First-principles data

Al$_2$Ir (space group Fm$\bar{3}$m, cubic), uniaxial strain ε = -1% along [111] by SCAN => density of states within about 0.2 eV of the Fermi level 0.393 states/eV per atom, mean Fermi velocity 8.922 10⁵ m/s, energy relative to the unstrained cell 0.887 meV/atom, uniaxial stress, positive in tension -1.718 GPa
Zn$_3$HgSe$_3$Te (space group R3m, rhombohedral) by PBEsol => lowest optical phonon at the zone centre (negative if imaginary) 24.62 cm⁻¹